{"compound": "Fe₃CoNi₁₂", "space_group": "P4/mmm, #123", "method": "PBEsol", "net magnetic moment μ [Bohr magnetons per atom]": 1.1}
{"compound": "ScAgGe₂", "space_group": "P4/nmm, #129", "method": "PET-MAD-S 1.6 (machine-learned potential)", "lowest optical-branch frequency at the BZ center (negative for an imaginary mode) [cm⁻¹]": 59.52}
{"compound": "CoPd₄Ga₅", "space_group": "P4/mmm, #123", "method": "PBEsol", "density ρ [g/cm3]": 10.02, "mean nearest-neighbour distance [Å]": 2.603, "unit cell dimension a [Å]": 2.971, "lattice parameter c [Å]": 15.65, "mean radius of the first coordination shell around the gallium site [Å]": 2.702}
{"compound": "Y₄OTe₅", "space_group": "C2/m, #12", "method": "PBEsol", "V/N [A^3/atom]": 35}
{"compound": "ScTa3O9", "space_group": "Pnma", "method": "MACE-MPA-0+D3(BJ) (machine-learned potential)", "formation energy per atom [eV/atom]": -3.1}
{"compound": "Nb₂CoAl₄", "space_group": "Cm, #8", "system": "non-spin-polarized", "method": "HSEsol", "theoretical band-gap energy [eV]": 0.0}
{"compound": "Li₂HgSiSSe₃", "space_group": "Cm, #8", "system": "Cm ordering, 50% unlike pairs", "method": "PBE0", "theoretical band-gap energy [eV]": 3.5}
{"compound": "Hf2NiCu3AlGa", "space_group": "P3m1", "system": "+2.25% biaxial strain in the (0001) plane", "method": "r2SCAN", "V/N [A^3/atom]": 15}
{"compound": "Nb3Ru4Cu", "space_group": "I4/mmm", "method": "PBEsol", "K0 [GPa]": 252}
{"compound": "B2NP", "space_group": "Pmn21", "method": "PBEsol", "transverse sound velocity vt of the polycrystalline aggregate [km s⁻¹]": 7.964, "Debye temperature (elastic) [K]": 1274}
{"compound": "FeCo₂Sn", "space_group": "P4/mmm, #123", "method": "PBEsol", "DOS within ~0.2 eV of EF [states/eV per atom]": 0.924, "average electron speed at the Fermi level [10⁵ m/s]": 2.416, "spin polarisation in the vicinity of the Fermi level [%]": -57.01, "highest spin magnetic moment among all atomic sites [Bohr magnetons]": 2.779, "MCA energy (positive for easy-axis anisotropy) [meV atom⁻¹]": -0.073, "magnetocrystalline anisotropy energy density (positive for an easy axis) [MJ/m³]": -0.907}
{"compound": "BaSrSnBiO₆", "space_group": "F4̄3m, #216", "method": "r2SCAN-L", "DOS within ~0.2 eV of EF [states/eV per atom]": 0.114}